Crystal & Symmetry & Method & Result \\
\hline
V4Mo3Fe & P4/mmm & r2SCAN meta-GGA & mean net atomic charge of V from Bader analysis 0.68 e; mean net atomic charge of Mo from Bader analysis -0.66 e; mean net atomic charge of Fe from Bader analysis -0.74 e \\
CaPdSn₂ & P2₁/m, No. 11 & r2SCAN meta-GGA & mean net atomic charge of Ca from Bader analysis 1.43 e; mean net atomic charge of Pd from Bader analysis -1.05 e; mean net atomic charge of Sn from Bader analysis -0.19 e \\
Ag₂HgPdCl₆ & P1̄, No. 2 & r2SCAN+rVV10 & mean net atomic charge of Ag from Bader analysis 0.58 e; mean net atomic charge of Hg from Bader analysis 0.92 e; mean net atomic charge of Pd from Bader analysis 0.66 e; mean net atomic charge of Cl from Bader analysis -0.46 e \\
LaNiIrAs₂ & P4/nmm, No. 129 & r2SCAN meta-GGA & mean net atomic charge of La from Bader analysis 1.60 e; mean net atomic charge of Ni from Bader analysis -0.10 e; mean net atomic charge of Ir from Bader analysis -0.83 e; mean net atomic charge of As from Bader analysis -0.33 e \\
Tutton salt (NH₄)₂Be₂NiF₈·6H₂O & - & r2SCAN+U+rVV10 & mean net atomic charge of N from Bader analysis -1.20 e; mean net atomic charge of H from Bader analysis 0.59 e; mean net atomic charge of Be from Bader analysis 1.78 e; mean net atomic charge of Ni from Bader analysis 1.42 e; mean net atomic charge of O from Bader analysis -1.25 e; mean net atomic charge of F from Bader analysis -0.87 e \\
Sr₂Pt₄AgGa₃ & P4̄m2, No. 115 & r2SCAN meta-GGA & mean net atomic charge of Sr from Bader analysis 1.43 e; mean net atomic charge of Pt from Bader analysis -1.06 e; mean net atomic charge of Ag from Bader analysis -0.07 e; mean net atomic charge of Ga from Bader analysis 0.48 e \\
C₁₂H₁₄Cl₂O₄ & C2/c, No. 15 & r2SCAN+rVV10 & mean net atomic charge of C from Bader analysis 0.37 e; mean net atomic charge of H from Bader analysis 0.04 e; mean net atomic charge of O from Bader analysis -1.14 e; mean net atomic charge of Cl from Bader analysis -0.19 e \\
Na₄ThMo₄O₁₆ & I4₁/a, No. 88 & r2SCAN meta-GGA & mean net atomic charge of Na from Bader analysis 0.90 e; mean net atomic charge of Th from Bader analysis 2.90 e; mean net atomic charge of Mo from Bader analysis 2.73 e; mean net atomic charge of O from Bader analysis -1.09 e \\
C₉H₁₅NO₂ & P1, No. 1 & r2SCAN+rVV10 & mean net atomic charge of C from Bader analysis 0.32 e; mean net atomic charge of H from Bader analysis 0.06 e; mean net atomic charge of O from Bader analysis -1.24 e; mean net atomic charge of N from Bader analysis -1.33 e \\
SrZnOSe & P6₃mc, No. 186 & r2SCAN meta-GGA & mean net atomic charge of Sr from Bader analysis 1.57 e; mean net atomic charge of Zn from Bader analysis 0.93 e; mean net atomic charge of O from Bader analysis -1.42 e; mean net atomic charge of Se from Bader analysis -1.08 e \\
Ac₂SiO₄(CO₃) & P1̄, No. 2 & r2SCAN meta-GGA & mean net atomic charge of Ac from Bader analysis 2.39 e; mean net atomic charge of Si from Bader analysis 3.30 e; mean net atomic charge of C from Bader analysis 2.39 e; mean net atomic charge of O from Bader analysis -1.50 e \\
Mg2Ag5Zn2 & P-6m2 & r2SCAN meta-GGA & mean net atomic charge of Mg from Bader analysis 1.58 e; mean net atomic charge of Ag from Bader analysis -0.64 e; mean net atomic charge of Zn from Bader analysis 0.01 e \\
La2CuScTe5 & Cmc21 & r2SCAN+rVV10 & mean net atomic charge of La from Bader analysis 1.71 e; mean net atomic charge of Cu from Bader analysis 0.13 e; mean net atomic charge of Sc from Bader analysis 1.65 e; mean net atomic charge of Te from Bader analysis -1.04 e \\
CrV3Sb2(PO4)6 & P1 & r2SCAN+U & mean net atomic charge of Cr from Bader analysis 2.00 e; mean net atomic charge of V from Bader analysis 2.09 e; mean net atomic charge of Sb from Bader analysis 2.10 e; mean net atomic charge of P from Bader analysis 3.89 e; mean net atomic charge of O from Bader analysis -1.49 e \\
Cs₂Al₂As₂O₇ & Imm2, No. 44 & r2SCAN meta-GGA & mean net atomic charge of Cs from Bader analysis 0.88 e; mean net atomic charge of Al from Bader analysis 2.57 e; mean net atomic charge of As from Bader analysis 1.75 e; mean net atomic charge of O from Bader analysis -1.48 e \\
C₃₂H₁₆Cl₂GeN₈ & P1̄, No. 2 & r2SCAN+rVV10 & mean net atomic charge of Ge from Bader analysis 2.26 e; mean net atomic charge of C from Bader analysis 0.27 e; mean net atomic charge of N from Bader analysis -1.35 e; mean net atomic charge of H from Bader analysis 0.07 e; mean net atomic charge of Cl from Bader analysis -0.64 e \\
Sr₄AuZn & P4/mmm, No. 123 & r2SCAN meta-GGA & mean net atomic charge of Sr from Bader analysis 1.00 e; mean net atomic charge of Au from Bader analysis -1.99 e; mean net atomic charge of Zn from Bader analysis -2.02 e \\
Cu₅GaP & P4/mmm, No. 123 & r2SCAN meta-GGA & mean net atomic charge of Cu from Bader analysis 0.10 e; mean net atomic charge of Ga from Bader analysis 0.15 e; mean net atomic charge of P from Bader analysis -0.64 e \\
LaRh₃SnB & Cmcm, No. 63 & r2SCAN meta-GGA & mean net atomic charge of La from Bader analysis 1.60 e; mean net atomic charge of Rh from Bader analysis -0.67 e; mean net atomic charge of Sn from Bader analysis 0.25 e; mean net atomic charge of B from Bader analysis 0.16 e \\
Zr₆RhAs₂ & P6̄2m, No. 189 & r2SCAN meta-GGA & mean net atomic charge of Zr from Bader analysis 1.02 e; mean net atomic charge of Rh from Bader analysis -2.37 e; mean net atomic charge of As from Bader analysis -1.87 e \\
RuRhPt₂ & R3m, No. 160 & r2SCAN meta-GGA & mean net atomic charge of Ru from Bader analysis 0.24 e; mean net atomic charge of Rh from Bader analysis 0.04 e; mean net atomic charge of Pt from Bader analysis -0.14 e \\
RbKMgCl₄ & I4mm, No. 107 & r2SCAN+rVV10 & mean net atomic charge of Rb from Bader analysis 0.87 e; mean net atomic charge of K from Bader analysis 0.88 e; mean net atomic charge of Mg from Bader analysis 1.74 e; mean net atomic charge of Cl from Bader analysis -0.87 e \\
CaZn3Al2 & Cmcm & r2SCAN meta-GGA & mean net atomic charge of Ca from Bader analysis 1.38 e; mean net atomic charge of Zn from Bader analysis -1.03 e; mean net atomic charge of Al from Bader analysis 0.85 e \\
C₁₅H₁₁AsOS₂ & Cc, No. 9 & r2SCAN+rVV10 & mean net atomic charge of C from Bader analysis -0.08 e; mean net atomic charge of H from Bader analysis 0.07 e; mean net atomic charge of As from Bader analysis 0.95 e; mean net atomic charge of O from Bader analysis -1.17 e; mean net atomic charge of S from Bader analysis 0.28 e \\
Ni₂PdCu₉ & P4/mmm, No. 123 & r2SCAN meta-GGA & mean net atomic charge of Ni from Bader analysis -0.07 e; mean net atomic charge of Pd from Bader analysis -0.40 e; mean net atomic charge of Cu from Bader analysis 0.06 e \\
Remeika phase Ca₃Rh₄Sn₁₃ & - & r2SCAN meta-GGA & mean net atomic charge of Ca from Bader analysis 1.39 e; mean net atomic charge of Rh from Bader analysis -1.07 e; mean net atomic charge of Sn from Bader analysis 0.01 e \\
Sr₃Pt₇Ag₂ & R3̄m, No. 166 & r2SCAN meta-GGA & mean net atomic charge of Sr from Bader analysis 1.42 e; mean net atomic charge of Pt from Bader analysis -0.61 e; mean net atomic charge of Ag from Bader analysis 0.00 e \\
SrEuAl₃O₇ & Cmm2, No. 35 & r2SCAN meta-GGA & mean net atomic charge of Sr from Bader analysis 1.65 e; mean net atomic charge of Eu from Bader analysis 2.15 e; mean net atomic charge of Al from Bader analysis 2.55 e; mean net atomic charge of O from Bader analysis -1.64 e \\
Rb₂KAgCl₄ & Cmcm, No. 63 & r2SCAN+rVV10 & mean net atomic charge of Rb from Bader analysis 0.84 e; mean net atomic charge of K from Bader analysis 0.88 e; mean net atomic charge of Ag from Bader analysis 0.53 e; mean net atomic charge of Cl from Bader analysis -0.77 e \\
C₁₀H₂F₄O₂S & P1̄, No. 2 & r2SCAN+rVV10 & mean net atomic charge of C from Bader analysis 0.44 e; mean net atomic charge of H from Bader analysis 0.15 e; mean net atomic charge of O from Bader analysis -1.17 e; mean net atomic charge of S from Bader analysis 0.34 e; mean net atomic charge of F from Bader analysis -0.67 e \\
ZrNbSi & P4/nmm, No. 129 & r2SCAN meta-GGA & mean net atomic charge of Zr from Bader analysis 1.35 e; mean net atomic charge of Nb from Bader analysis 0.42 e; mean net atomic charge of Si from Bader analysis -1.77 e \\
La₂Mg₃Ni₂In & Cm, No. 8 & r2SCAN meta-GGA & mean net atomic charge of La from Bader analysis 1.09 e; mean net atomic charge of Mg from Bader analysis 1.09 e; mean net atomic charge of Ni from Bader analysis -2.19 e; mean net atomic charge of In from Bader analysis -1.07 e \\